First-principles data

| formula | symmetry | case | theory | ⟨dNN⟩ [Å] | film thickness measured between the outermost atomic centers [Å] | minimum nearest-neighbour distance [Å] |
|---|---|---|---|---|---|---|
| wurtzite BP | P63mc | (10-10) surface, 11.0 Å film | DFT (PBEsol) | 1.913 | 9.199 | 1.826 |